Simulation summary

Within r2SCAN+rVV10, La<sub>2</sub>(CN<sub>2</sub>)NCl (space group Cmmm) is found to have a maximum acousto-optical figure of merit n⁶p²/(ρv³) for longitudinal sound waves of 6.19 10⁻¹⁵ s³/kg, a maximum Brillouin figure of merit n⁷p²/(ρv) of 373.3 10⁻⁹ m² s/kg, a pressure dependence of the mean index of refraction d⟨n⟩/dP of 8.44 10⁻³ per GPa and a largest stress-optical coefficient of 20.7 per TPa.

Within r2SCAN+rVV10, h-yttrium indium oxide is found to have a maximum acousto-optical figure of merit n⁶p²/(ρv³) for longitudinal sound waves of 0.62 10⁻¹⁵ s³/kg, a maximum Brillouin figure of merit n⁷p²/(ρv) of 8.8 10⁻⁹ m² s/kg, a pressure dependence of the mean index of refraction d⟨n⟩/dP of -1.22 10⁻³ per GPa and a largest stress-optical coefficient of 3.58 per TPa.